Simulation summary

With DFT-r2SCAN, we obtain for LaAuGa (C2/m) an optical reflectivity R at 450 nm of 48 %, an optical reflectivity R at 550 nm of 54 %, an optical reflectivity R at 633 nm of 54 % and an optical reflectivity R at 650 nm of 54 %.